Calculated properties

compound  space group  method  remark  energy of formation [eV/atom]
GaPdV6  Pm-3  RPA@PBEsol  doubtful: it includes the strain energy of another functional's geometry  -0.20